Simulation summary

rVV10 run on W2O3I4 in P-1, #2, Te(I) defect (site 3 of 3), 1-in-16 replacement (remark: doubtful: the moment doesn't fit the electron count, so bands are partly filled on this k-mesh) finished: net spin moment of the cell = 0.552 μB, largest spin moment on one atom = 0.049 μB
PBEsol run on Ag2Au6Sn in Imm2, #44 finished: volume = 17.5 Å³/atom
LDA run on Cu3SiTe4 in I-42m, Li substituting for Cu (site 2 of 2), 1 in 12 (remark: doubtful: it includes the strain energy of another functional's geometry) finished: substitution energy = -1.43 eV
PBEsol run on Pt3Ni5 in P4/mmm, #123, (110) face, 5.6 Å thin film finished: mean distance to the nearest neighbour = 2.465 Å, distance between the film's outermost nuclei = 3.777 Å, shortest distance between two atoms = 2.367 Å
HSE06 run on WCr2, (10-10) film, thickness ≈ 8 Å finished: work function = 4.58 eV
PBE0 run on KLiZnO2 in C2/m, #12 finished: calculated widest gap near the Fermi level = 4.668 eV, calculated gap between filled and empty levels = 4.668 eV
PET-OMat-S (machine-learned potential) run on Hf6InN in R-3, (11-20) surface, 4.2 Å film finished: surface energy = 1.74 J/m2
SevenNet-l3i5 (machine-learned potential) run on Co8Al in I4/mmm, #139 finished: volume = 11.2 Å³/atom